Simulation summary

wurtzite-phase Al0.67Sc0.33N(0001) layer between two aluminum (111) contacts held at the same potential, 8 cation planes thick, ordered alloy with zigzag chains of the rarer cation, fcc Al strained to fit the film, abrupt single-domain model, with 1/3 N removed and 1/3 O added for each outermost cation at its top interface, polarized toward the top interface / LDA on r²SCAN+rVV10 geometries (remark: not checked against measurements; an electrode reconstructed; an electrode reconstructed in the reference capacitor; includes any change in the interface's reconstruction) / energy change from the stoichiometric interface (relative to N2 and O2 at 0 K, uncorrected): -2.55 eV per N replaced